Simulation summary

alpha-Al₂O₃ in R3̄c, rhombohedral, C_O, q = -2, point group C1 by RPBE at r2SCAN's lattice → average C–Al bond length over 3 bonds to the defect C 1.899 Å